Calculations on the As_i defect in beta-SiC (charge +1, 2 unpaired electrons, no free-carrier scattering, 1e20 defects/cm³) with r2SCAN + T-matrix and Boltzmann transport (remark: this method missed its lab check on dopants that give free carriers; the defect's scattering is probably a little low; leaves out scattering by the defect's spin or reorientation; may not be converged in the phonon mesh) yield a phonon thermal conductivity k_ph at room temperature for a Casimir length of 20 nm of 24.9 W m⁻¹ K⁻¹, a phonon thermal conductivity k_ph at room temperature for a Casimir length of 100 nm of 46.2 W m⁻¹ K⁻¹ and a phonon thermal conductivity k_ph at room temperature for a Casimir length of 1000 nm of 69.3 W m⁻¹ K⁻¹.